Computed values

* orthorhombic KNaS (Pnma): r²SCAN formation energy from the elements -1.04 eV per atom
* monoclinic SnSTe (C2/m), (100) in-plane biaxial strain of +1.6%, no out-of-plane cell relaxation: r²SCAN+rVV10 average distance from each atom to its closest neighbor 2.727 Å, shortest Sn nearest-neighbour distance 2.632 Å, longest Sn bond length in the first coordination shell 2.918 Å
* monoclinic Ag2ZnSiSe2S2 (Pc): r²SCAN formation energy from the elements -0.54 eV per atom
* hexagonal WNbS2Se2 (P-6m2): HSE06+D3(BJ) C33 90.93 GPa, C44 22.33 GPa, ν_VRH 0.231